Calculated properties

rocksalt MgO, V_Mg-mediated Ni_Mg diffusion, path: the lowest for long-range travel, charge -2 by HSE06 hybrid DFT (remark: a rival form or path lies close; the supercell may bias an open shell's anisotropy; not checked against measurements) → biaxial strain sensitivity of the activation energy for migration, (001) plane, tension positive, signed minimum over orientations -145 meV/%, rate of change of the diffusion barrier with equibiaxial tensile strain in the (001) plane, highest value over orientations -42 meV/%, lower limit over orientations of the slope of hopping barrier versus tensile strain, uniaxial loading along [110] -139 meV/%, maximum strain derivative of the migration barrier over orientations, uniaxial stress along [110] (tensile strain positive) 1 meV/%